{"compound": "HfTaTi2Si4", "space_group": "Pmmm", "method": "PET-MAD-S 1.6 (machine-learned potential)", "remark": "without LO-TO splitting", "top zone-centre optical mode [1/cm]": 382}